Calculations on Sb on Hf's site in HfSiO4 (space group I41/amd) (net spin 1 μB at charge -2 and 0 μB at charge -3) with DD-r2SCAN (remark: one charge is never the lowest (negative U); a lower electronic state was found; such values missed their lab check) yield a Franck–Condon relaxation energy in charge state -2 after a vertical transition from charge state -3 of 2.90 eV and a Franck–Condon relaxation energy in charge state -3 after a vertical transition from charge state -2 of 1.61 eV.

Calculations on Ta on Al's site in alpha-Al2O3 (space group R-3c) (net spin 3 μB at charge -1 and 2 μB at charge -2) with hybrid DFT (HSE06) (remark: such values missed their lab check) yield a Franck–Condon relaxation energy in charge state -1 after a vertical transition from charge state -2 of 2.43 eV.

Calculations on P incorporated on the O sublattice in β-Ga₂O₃ (on the O site with 4 Ga neighbours at a mean 2.01 Å, net spin 1 μB at charge +4 and 0 μB at charge +3) with HISS (remark: it has rearranged away from the named sites; one charge is never the lowest (negative U); the same atoms are lower as another defect; an unsure charge correction; such values missed their lab check) yield a Franck–Condon relaxation energy in charge state +4 after a vertical transition from charge state +3 of 1.42 eV and a Franck–Condon relaxation energy in charge state +3 after a vertical transition from charge state +4 of 2.06 eV.

With DD-r2SCAN, we obtain for Rh incorporated on the In sublattice in InP (net spin 2 μB at charge 0 and 3 μB at charge -1) (remark: the spin is unsure; such values missed their lab check) a Franck–Condon relaxation energy in charge state 0 after a vertical transition from charge state -1 of 0.17 eV, an electron–phonon coupling strength (Huang–Rhys factor) in charge state 0, from the geometry of charge state -1 of 11, an effective phonon frequency ħΩ for charge state 0 in the 0/-1 configuration coordinate diagram of 15 meV, a Franck–Condon relaxation energy in charge state -1 after a vertical transition from charge state 0 of 0.18 eV, an electron–phonon coupling strength (Huang–Rhys factor) in charge state -1, from the geometry of charge state 0 of 11 and an effective phonon frequency ħΩ for charge state -1 in the 0/-1 configuration coordinate diagram of 15 meV.

With DD-r2SCAN, we obtain for Mo incorporated on the Si sublattice in 3C-SiC (net spin 0 μB at charge +2 and 1 μB at charge +1) (remark: such values missed their lab check) a Franck–Condon relaxation energy in charge state +2 after a vertical transition from charge state +1 of 0.33 eV, an electron–phonon coupling strength (Huang–Rhys factor) in charge state +2, from the geometry of charge state +1 of 3.9, an effective phonon frequency ħΩ for charge state +2 in the +2/+1 configuration coordinate diagram of 79 meV, a Franck–Condon relaxation energy in charge state +1 after a vertical transition from charge state +2 of 0.34 eV, an electron–phonon coupling strength (Huang–Rhys factor) in charge state +1, from the geometry of charge state +2 of 3.9 and an effective phonon frequency ħΩ for charge state +1 in the +2/+1 configuration coordinate diagram of 79 meV.

Calculations on K on Ga's site in zinc-blende GaAs (space group F-43m) with DD-RSH-CAM (remark: a charge may not be stable; unreliable, as a larger cell changes the relaxation energy greatly) yield a reorganization energy for hole capture by the q = -2 defect of 0.37 eV.

Calculations on C incorporated on the O sublattice paired with Sn incorporated on the Hf sublattice in monoclinic HfO₂ (on the O site with 3 Hf neighbours at a mean 2.08 Å, net spin 1 μB at charge +3 and 0 μB at charge +2) with DFT (r2SCAN) (remark: it has rearranged away from the named sites; one charge is never the lowest (negative U); such values missed their lab check) yield a Franck–Condon relaxation energy in charge state +3 after a vertical transition from charge state +2 of 1.11 eV, an electron–phonon coupling strength (Huang–Rhys factor) in charge state +3, from the geometry of charge state +2 of 28, an effective phonon frequency ħΩ for charge state +3 in the +3/+2 configuration coordinate diagram of 34 meV, a Franck–Condon relaxation energy in charge state +2 after a vertical transition from charge state +3 of 1.31 eV, an electron–phonon coupling strength (Huang–Rhys factor) in charge state +2, from the geometry of charge state +3 of 30 and an effective phonon frequency ħΩ for charge state +2 in the +3/+2 configuration coordinate diagram of 39 meV.

Calculations on an O vacancy in tetragonal SnO (net spin 0 μB at charge +2 and 1 μB at charge +1) with hybrid DFT (HSE06) (remark: one charge is never the lowest (negative U); from an extrapolated curve; such values missed their lab check) yield a Franck–Condon relaxation energy in charge state +1 after a vertical transition from charge state +2 of 0.64 eV and an electron–phonon coupling strength (Huang–Rhys factor) in charge state +1, from the geometry of charge state +2 of 34.

Calculations on interstitial O in MgO (net spin 1 μB at charge -1 and 0 μB at charge -2) with hybrid DFT (HSE06) (remark: one charge is never the lowest (negative U); such values missed their lab check) yield a Franck–Condon relaxation energy in charge state -1 after a vertical transition from charge state -2 of 2.37 eV and a Franck–Condon relaxation energy in charge state -2 after a vertical transition from charge state -1 of 2.73 eV.

With r2SCAN+rVV10 with HSE06 band edges, we obtain for N in an interstitial position in orthorhombic GeSe (remark: a lower state may be missing; unreliable, as a larger cell changes the relaxation energy greatly) a reorganization energy for hole capture by the q = -3 defect of 0.59 eV and an average phonon energy for hole capture in charge state -3 of 23 meV.

With DFT (r2SCAN), we obtain for N on S's site in 2H-WS2 (space group P63/mmc) (net spin 1 μB at charge 0 and 0 μB at charge -1) (remark: depends on the cell's size; such values missed their lab check) a Franck–Condon relaxation energy in charge state 0 after a vertical transition from charge state -1 of 0.01 eV, an electron–phonon coupling strength (Huang–Rhys factor) in charge state 0, from the geometry of charge state -1 of 0.54, an effective phonon frequency ħΩ for charge state 0 in the 0/-1 configuration coordinate diagram of 23 meV, a Franck–Condon relaxation energy in charge state -1 after a vertical transition from charge state 0 of 0.01 eV, an electron–phonon coupling strength (Huang–Rhys factor) in charge state -1, from the geometry of charge state 0 of 0.54 and an effective phonon frequency ħΩ for charge state -1 in the 0/-1 configuration coordinate diagram of 24 meV.

Calculations on C in an interstitial position in Ge with hybrid DFT (HSE06) (remark: an unsure finite-size correction; a lower state may be missing; a charge may not be stable; unreliable, as a larger cell changes the relaxation energy greatly; this method missed its lab check on levels) yield a Franck-Condon shift dFC for capture of an electron by a center of charge +1 of 0.19 eV.

Calculations on C incorporated on the O sublattice paired with Cu in an interstitial position in alpha-quartz SiO₂ (net spin 0 μB at charge +3 and 1 μB at charge +2, in a metastable form at charge +2) with DFT (r2SCAN) (remark: the same atoms are lower as another defect; a lower electronic state was found; the pair isn't bound at some charges; an unsure charge correction; such values missed their lab check) yield a Franck–Condon relaxation energy in charge state +3 after a vertical transition from charge state +2 of 1.24 eV and a Franck–Condon relaxation energy in charge state +2 after a vertical transition from charge state +3 of 1.44 eV.

Calculations on Ag on In's site in bixbyite In2O3 (space group Ia-3) (on the In site with 6 O neighbours at a mean 2.18 Å, net spin 1 μB at charge +1 and 0 μB at charge 0, in a metastable form at charge 0) with hybrid DFT (HSE06) (remark: a lower electronic state was found; such values missed their lab check) yield a Franck–Condon relaxation energy in charge state +1 after a vertical transition from charge state 0 of 0.81 eV, an electron–phonon coupling strength (Huang–Rhys factor) in charge state +1, from the geometry of charge state 0 of 21, an effective phonon frequency ħΩ for charge state +1 in the +1/0 configuration coordinate diagram of 34 meV, a Franck–Condon relaxation energy in charge state 0 after a vertical transition from charge state +1 of 0.91 eV, an electron–phonon coupling strength (Huang–Rhys factor) in charge state 0, from the geometry of charge state +1 of 26 and an effective phonon frequency ħΩ for charge state 0 in the +1/0 configuration coordinate diagram of 30 meV.

Calculations on Ru incorporated on the Zn sublattice in ZnO (net spin 4 μB at charge +2 and 5 μB at charge +1, in a metastable form at charge +2) with DD-r2SCAN (remark: a lower electronic state was found; such values missed their lab check) yield a Franck–Condon relaxation energy in charge state +2 after a vertical transition from charge state +1 of 1.63 eV and a Franck–Condon relaxation energy in charge state +1 after a vertical transition from charge state +2 of 2.11 eV.

With DD-r2SCAN, we obtain for N on the B site in h-BN (net spin 0 μB at charge 0 and 1 μB at charge -1) (remark: a lower electronic state was found; the same atoms are lower as another defect; from an extrapolated curve; such values missed their lab check) a Franck–Condon relaxation energy in charge state -1 after a vertical transition from charge state 0 of 2.76 eV.

Calculations on Hf on In's site next to W on In's site in InGaZnO4 (space group P2/m) (with its cations ordered, on the In site with 6 O neighbours at a mean 2.19 Å and the In site with 6 O neighbours at a mean 2.19 Å, net spin 1 μB at charge +3 and 2 μB at charge +2, in a metastable form at charge +3) with HISS (remark: the pair isn't bound at some charges; such values missed their lab check) yield a Franck–Condon relaxation energy in charge state +3 after a vertical transition from charge state +2 of 1.02 eV, an electron–phonon coupling strength (Huang–Rhys factor) in charge state +3, from the geometry of charge state +2 of 24, an effective phonon frequency ħΩ for charge state +3 in the +3/+2 configuration coordinate diagram of 38 meV, a Franck–Condon relaxation energy in charge state +2 after a vertical transition from charge state +3 of 1.06 eV, an electron–phonon coupling strength (Huang–Rhys factor) in charge state +2, from the geometry of charge state +3 of 26 and an effective phonon frequency ħΩ for charge state +2 in the +3/+2 configuration coordinate diagram of 36 meV.

With hybrid DFT (HSE06), we obtain for a substitutional Re dopant in diamond (C) (net spin 1 μB at charge 0 and 0 μB at charge -1) (remark: such values missed their lab check) a Franck–Condon relaxation energy in charge state 0 after a vertical transition from charge state -1 of 0.03 eV, an electron–phonon coupling strength (Huang–Rhys factor) in charge state 0, from the geometry of charge state -1 of 0.36, an effective phonon frequency ħΩ for charge state 0 in the 0/-1 configuration coordinate diagram of 86 meV, a Franck–Condon relaxation energy in charge state -1 after a vertical transition from charge state 0 of 0.03 eV, an electron–phonon coupling strength (Huang–Rhys factor) in charge state -1, from the geometry of charge state 0 of 0.37 and an effective phonon frequency ħΩ for charge state -1 in the 0/-1 configuration coordinate diagram of 88 meV.

With HISS, we obtain for Zn on Zr's site in monoclinic ZrO2 (space group P21/c) (net spin 0 μB at charge 0 and 1 μB at charge -1) (remark: one charge is never the lowest (negative U); from an extrapolated curve; such values missed their lab check) a Franck–Condon relaxation energy in charge state 0 after a vertical transition from charge state -1 of 4.08 eV and a Franck–Condon relaxation energy in charge state -1 after a vertical transition from charge state 0 of 4.64 eV.

With hybrid DFT (HSE06), we obtain for O incorporated on the N sublattice paired with a N vacancy in β-Si₃N₄ (on the N site with 3 Si neighbours at a mean 1.73 Å and the N site with 3 Si neighbours at a mean 1.74 Å, net spin 0 μB at charge +2 and 1 μB at charge +1, in a metastable form at charge +2) (remark: one charge is never the lowest (negative U); the pair isn't bound at some charges; such values missed their lab check) a Franck–Condon relaxation energy in charge state +2 after a vertical transition from charge state +1 of 1.42 eV, an electron–phonon coupling strength (Huang–Rhys factor) in charge state +2, from the geometry of charge state +1 of 35, an effective phonon frequency ħΩ for charge state +2 in the +2/+1 configuration coordinate diagram of 36 meV, a Franck–Condon relaxation energy in charge state +1 after a vertical transition from charge state +2 of 1.77 eV, an electron–phonon coupling strength (Huang–Rhys factor) in charge state +1, from the geometry of charge state +2 of 38 and an effective phonon frequency ħΩ for charge state +1 in the +2/+1 configuration coordinate diagram of 43 meV.

Calculations on Sn incorporated on the La sublattice in hexagonal La₂O₃ (net spin 0 μB at charge +1 and 1 μB at charge 0, in a metastable form at charge 0) with DFT (r2SCAN) (remark: one charge is never the lowest (negative U); such values missed their lab check) yield a Franck–Condon relaxation energy in charge state +1 after a vertical transition from charge state 0 of 1.93 eV.

With hybrid DFT (HSE06), we obtain for an Al vacancy in rhombohedral perovskite LaAlO₃ (net spin 0 μB at charge -1 and 1 μB at charge -2) (remark: one charge is never the lowest (negative U); from an extrapolated curve; such values missed their lab check) a Franck–Condon relaxation energy in charge state -1 after a vertical transition from charge state -2 of 2.03 eV and a Franck–Condon relaxation energy in charge state -2 after a vertical transition from charge state -1 of 4.96 eV.

Calculations on Pt incorporated on the Ga sublattice in GaP (net spin 2 μB at charge +1 and 3 μB at charge 0) with hybrid DFT (HSE06) (remark: the spin is unsure; such values missed their lab check) yield a Franck–Condon relaxation energy in charge state +1 after a vertical transition from charge state 0 of 0.13 eV, an electron–phonon coupling strength (Huang–Rhys factor) in charge state +1, from the geometry of charge state 0 of 6.4, an effective phonon frequency ħΩ for charge state +1 in the +1/0 configuration coordinate diagram of 17 meV, a Franck–Condon relaxation energy in charge state 0 after a vertical transition from charge state +1 of 0.14 eV, an electron–phonon coupling strength (Huang–Rhys factor) in charge state 0, from the geometry of charge state +1 of 7.0 and an effective phonon frequency ħΩ for charge state 0 in the +1/0 configuration coordinate diagram of 19 meV.

With hybrid DFT (HSE06), we obtain for a substitutional Rh dopant in Si (remark: unreliable, as a larger cell changes the relaxation energy greatly) a Franck-Condon shift dFC for capture of an electron by a center of charge +1 of 0.21 eV.